Computed values

At the DFT-LDA level, CrIr3 [Pm-3m] (-0.75% biaxial strain in the (110) plane) shows a net magnetization of 0.27 Bohr magnetons per atom.
At the HSE06 hybrid DFT level, CsRb2MnO4 [I-4, no. 82] (cell parameters taken from CsRb2ReO4) shows a net magnetization of 0.25 Bohr magnetons per atom.